When CuPt5 in P-62m is calculated with HSEsol, the volume is 14.4 A^3/atom.
We ran rev-vdW-DF2 on RbPb2F5 in I4/mmm and found that its frequency of the lowest Γ-point optical mode (negative values denote imaginary frequencies) is 49.48 cm⁻¹.
When PbGe2Se2Te in P3m1 is calculated with r2SCAN0, the theoretical smallest valence-to-conduction band gap at the same k-point is 1.718 eV.
When BiPbCdSb in I2_12_12_1 is calculated with OFR2, the density of states within about 0.2 eV of the Fermi energy is 0.148 states/eV per atom.
We ran DFT (PBEsol) on ordered ZnInAsSe0.5S0.5 in Pm (applied [100]–[010] shear of +2.25%) and found that its theoretical bandgap energy is 0.00 eV.
When ordered Y2Se0.5Te2.5 in C2/m is calculated with MACE-MPA-0 (machine-learned potential) (remark: without LO-TO splitting), the highest optical phonon frequency at Γ is 190 cm⁻¹.
When Mo4Ti5 in P-3m1 is calculated with DFT (PBEsol), the volume is 15.6 A^3/atom.
When AlGa4N2As3 in R3m (biaxial ε_∥ = -1%, (0001) plane) is calculated with DFT (r2SCAN), the volume is 17.5 A^3/atom.
When AlBaTe2F in P4/mmm (fixed BaScTe2F cell) is calculated with hybrid DFT (HSE06), the theoretical bandgap energy is 0.00 eV.
When MnScAsO in P4/nmm (+−+− spin arrangement) is calculated with DFT (PBEsol) (remark: doubtful), the relative total energy (ferromagnetic start = 0) is 75.06 meV per Mn atom.
When NbTlNa2O4 in I-42m (biaxial ε_∥ = +1%, (110) plane) is calculated with mBJ, the average electron effective mass is 0.83 mₑ.
We ran rVV10 on ordered ZnPb2I5.5Br0.5 in Pm and found that its frequency of the lowest Γ-point optical mode (negative values denote imaginary frequencies) is 11.02 cm⁻¹.
We ran DFT (PBEsol) on TaK3SeTe3 in R3m (under uniaxial strain of +0.5% in the [0001] direction) and found that its orientationally averaged effective hole mass (harmonic average) is 0.642 mₑ, its strain energy is 0.053 meV per atom and its uniaxial stress (+ tensile, − compressive) is 0.101 GPa.
When In4Hf2PbO12 in P1 is calculated with DFT (r2SCAN) (remark: doubtful), the orientationally averaged effective hole mass (harmonic average) is 2.284 mₑ.
When Ga5In3N5As3 in Pmm2 is calculated with DFT (r2SCAN), the volumetric mass density is 6.146 g cm⁻³, the average distance from each atom to its closest neighbor is 2.167 Å, the unit-cell parameter a is 3.588 Å, the length of lattice vector b is 3.649 Å, the c is 20.39 Å and the mean distance d_avg of the 4 nearest atoms from the N site is 2.090 Å.
When C8H4Cr2Te8P2 in Cmce is calculated with hybrid DFT (HSE06), the theoretical smallest valence-to-conduction band gap at the same k-point is 1.026 eV and the orientationally averaged effective hole mass (harmonic average) is 1.718 mₑ.
When Sn2CuZnO6 in R3 is calculated with rMS-RPBEl, the net magnetic moment μ is 0.10 μB per atom.
We ran PET-OMat-S (machine-learned potential) on NiPd2Fe3 in Imma and found that its volume is 13.0 A^3/atom.
When PtFeHfSi2 in I-4m2 is calculated with hybrid DFT (HSE06), the formation energy per atom is -0.59 eV/atom.
When PtVSe2Te2 in P-3m1 (fixed TaPtSe2Te2 cell) is calculated with vdW-DF-cx, the density of states within about 0.2 eV of the Fermi energy is 0.503 states/eV per atom, the spin polarisation in the vicinity of the Fermi level is 54.53 % and the maximum local spin moment is 1.216 Bohr magnetons.
When CrW2CN2 in I4/mmm is calculated with PET-OMat-S (machine-learned potential), the frequency of the lowest Γ-point optical mode (negative values denote imaginary frequencies) is -73.84 cm⁻¹.
We ran DFT (PBEsol) on Pt2Ge3Se5 in R-3m and found that its formation energy per atom is -0.15 eV/atom.
When CoFeMn8Ti10 in I4/mmm is calculated with DFT (r2SCAN) (remark: doubtful: the cells may be in different spin or electronic states, so their differences needn't come from the stated change), the formation energy per atom is -0.12 eV/atom.
We ran DFT (PBEsol) on BiCsSe2 in R-3m and found that its formation energy per atom is -0.79 eV/atom.